DFT results

Formula, Symmetry, Functional, Result
BaMg3Al2, "C2/m, No. 12", r2SCAN meta-GGA, wavelength at the reflectance minimum 690 nm; reflectance at the dip 58 %
LaNiAsO, P4/nmm, r2SCAN meta-GGA, heat of formation -2.05 eV/atom
RbH3Cl4, "R-3c, No. 167", r2SCAN meta-GGA, first-neighbor distance r(H–Cl) 1.34 Å; first-neighbor distance r(Rb–Cl) 3.34 Å
BiZrSi2O8, "I-4m2, No. 119", r2SCAN meta-GGA, electronic density of states N(EF) with SO coupling 0.21 per eV per atom
Ba6IrPdAu2, "R3, No. 146", r2SCAN meta-GGA, main component Vzz of the EFG tensor at Pd -0.45 ×10²¹ V/m²; Pd quadrupolar asymmetry parameter ηQ 0.00; abs(CQ) for Pd 7.25 MHz; highest Pd NQR frequency 2.18 MHz
Cs2CeS2Br2, I4/mmm, r²SCAN+rVV10, heat of formation -1.97 eV/atom
Ca2NiZn4Ga3, "P-4m2, No. 115", r2SCAN meta-GGA, ωp 5.07 eV; root mean square (RMS) electron velocity on the Fermi surface 6.47 ×10⁵ m/s; interconnect figure of merit ρλ 13.3 ×10⁻¹⁶ Ω m²; minimum plasma energy ħω_p 3.83 eV; maximum plasma energy ħω_p 5.60 eV; resistivity–mean free path product along the best axis 10.9 ×10⁻¹⁶ Ω m²
LaNi2GeN, "Cmcm, No. 63", r2SCAN meta-GGA, interband ε2 at 3 eV 7.5; interband ε2 at 5 eV 7.3
CaFeSi2, P21/m, r2SCAN meta-GGA, shear modulus 64.6 GPa; tensile modulus 155 GPa; Poisson's ratio 0.20; ρ 3.68 g/cm³; bulk modulus 86.3 GPa; universal anisotropy factor AU 0.56
K3CaCe2O6, "C2/m, No. 12", r²SCAN+U, B/G 1.81; longitudinal sound velocity 5.55 km s⁻¹; speed of sound (transverse waves) 3.13 km s⁻¹; average sound velocity 3.48 km s⁻¹; Debye characteristic temperature 403 K; κ_min 0.99 W/(m·K)
Nb8Ir, "Fmmm, No. 69", r2SCAN meta-GGA, reflectance (λ = 450 nm) 60 %; reflectance (λ = 550 nm) 66 %; reflectance (λ = 633 nm) 66 %; reflectance (λ = 650 nm) 66 %
AgTi3Te6, "R-3, No. 148", r²SCAN+rVV10, avg. Bader vol. (Ag) 19.2 Å^3; avg. Bader vol. (Ti) 11.2 Å^3; avg. Bader vol. (Te) 35.5 Å^3
LaRh3Ge2, Imma, r2SCAN meta-GGA, avg. Bader charge (La) 1.60 e; avg. Bader charge (Rh) -0.63 e; avg. Bader charge (Ge) 0.14 e
Rb4CePa3O12, "Im-3m, No. 229", r2SCAN meta-GGA, interband ε2 at 0.5 eV 0.32; interband ε2 at 0.75 eV 0.12; interband ε2 at 1 eV 0.12; interband ε2 at 1.25 eV 0.13; interband ε2 at 1.5 eV 0.79; interband ε2 at 2 eV 0.18
Cs5SbS4Br2, "Amm2, No. 38", r²SCAN+rVV10, energy separation ΔE to the next valence band 0.00 eV
Zr5Fe4Ru, "P4/mmm, No. 123", r2SCAN meta-GGA, elastic stiffness constant C11 283 GPa; elastic stiffness constant C12 74.1 GPa; elastic stiffness constant C13 68.0 GPa; elastic stiffness constant C33 275 GPa; elastic stiffness constant C44 41.3 GPa; elastic stiffness constant C66 54.1 GPa
Sr4Ce3PaN8, R-3m, r2SCAN meta-GGA, Sr 4d partial density of states at the Fermi level per eV per Sr atom 0.17; Ce 5d partial density of states at the Fermi level per eV per Ce atom 0.11; Ce 4f partial density of states at the Fermi level per eV per Ce atom 2.55; Pa 6d partial density of states at the Fermi level per eV per Pa atom 0.073; Pa 5f partial density of states at the Fermi level per eV per Pa atom 0.12; N 2p partial density of states at the Fermi level per eV per N atom 0.012
MgMn5O9F, "P1, No. 1", r²SCAN+U, first-neighbor distance r(Mn–O) 1.87 Å; first-neighbor distance r(Mn–F) 1.92 Å; first-neighbor distance r(Mg–O) 2.06 Å
ZrPt9Zn2, P4/mmm, r2SCAN meta-GGA, electronic density of states N(EF) with SO coupling 0.73 per eV per atom; atomization energy per atom with SOC 5.18 eV/atom
Cu6Au2Ga, C2/m, r2SCAN meta-GGA, cell volume per atom 13.6 Å^3/atom
La3Ge2Cl, "Immm, No. 71", r2SCAN meta-GGA, reflectance (λ = 450 nm) 38 %; reflectance (λ = 550 nm) 36 %; reflectance (λ = 633 nm) 34 %; reflectance (λ = 650 nm) 34 %
Ho3WB7, "Cmcm, No. 63", r2SCAN meta-GGA, ρλ along the worst axis 87.1 ×10⁻¹⁶ Ω m²
Ca6PuO8, Fm-3m, r2SCAN meta-GGA, hull distance 76 meV per atom; cohesive energy (E_coh) 5.78 eV/atom; ρ 4.53 g/cm³; formation energy with SOC -3.225 eV/atom
Sc4PdPt3, "P4/mmm, No. 123", r2SCAN meta-GGA, cell volume per atom 17.7 Å^3/atom
VCrRhPt, "I-4m2, No. 119", r2SCAN meta-GGA, elastic stiffness constant C11 274 GPa; elastic stiffness constant C12 160 GPa; elastic stiffness constant C13 145 GPa; elastic stiffness constant C33 355 GPa; elastic stiffness constant C44 147 GPa; elastic stiffness constant C66 169 GPa
Ca3Au2Al9, "Immm, No. 71", r2SCAN meta-GGA, Ca 3d partial density of states at the Fermi level per eV per Ca atom 0.43; Au 5d partial density of states at the Fermi level per eV per Au atom 0.074; Al 3p partial density of states at the Fermi level per eV per Al atom 0.26
EuMgRuH6, F-43m, r2SCAN meta-GGA, hull distance 39 meV per atom; cohesive energy (E_coh) 3.19 eV/atom; ρ 5.32 g/cm³
AgScZrSe4, "Imma, No. 74", r²SCAN+rVV10, electron density-of-states effective mass 0.30 mₑ; 300 K effective density of conduction-band states NC 4.1e+18 cm^-3; energy separation between the two lowest conduction bands 0.13 eV; effective mass of a hole (m*h) 0.48 mₑ; hole DOS effective mass 0.60 mₑ; NV (300 K) 1.2e+19 cm^-3
CaInAlF6, "P312, No. 149", r²SCAN shifted to the HSE06 gap, long-wavelength limit of the optical refractive index n∞ 1.54; electronic part of the relative permittivity (εel) 2.37; optical constant n at 589 nm 1.57; birefringence Δn at long wavelengths 0.023; optical anisotropy Δn (589 nm) 0.028; Abbe number (νd) 28
Zr4NS5, "C2/m, No. 12", r2SCAN meta-GGA, heat of formation -1.79 eV/atom
C10H8CdN6Se2, "P21/c, No. 14", r²SCAN+rVV10, elastic stiffness constant C46 -2.3 GPa
Ca3HgBr8, "R-3m, No. 166", r²SCAN+rVV10, energy separation ΔE to the next valence band 0.00 eV